HSE06 gives As substituting for N in β-trisilicon tetranitride (on N bonded to 3 Si at 1.74 Å on average, magnetization 0 μB per cell at charge -2 and 1 μB per cell at charge -3) (remark: it has rearranged away from the named sites; one charge is never the lowest (negative U)) a total mass-weighted distortion ΔQ (-2/-3) of 5.20 amu^½ Å and a maximum atomic displacement between charge states -2 and -3 of 0.44 angstrom.